First-principles data

Q: What does r2SCAN+rVV10 give for tetragonal P42/nmc ZrO2 with Al substituting 3.12% of the cation sites and H substituting 1.56% of the anion sites (zero stress, one Zr31AlO63H special quasirandom structure (SQS)) (remark: not checked against measurements)?
A: The ε∞ (mean) is 5.08.

Q: What does r2SCAN+rVV10 give for Pca2₁ Hf0.25Zr0.75O2 with 6.25% Si on the cation sites (zero stress, one Zr23Hf7Si2O64 special quasirandom structure (SQS)) (remark: not checked against measurements; a more distorted form of the stress-free polar phase is lower)?
A: The ε∞ (mean) is 4.87.